Calculations on the yttrium scandium indium nitride Y2Sc4InN7 (I4mm) ([100], [001] shear strain component = +1.5%) with r²SCAN yield a calculated minimum direct band gap of 0.527 eV.
With LDA, we obtain for the magnesium sulfide MgS (Fm-3m) (lattice parameters set to MgSe values) a calculated minimum direct band gap of 2.297 eV.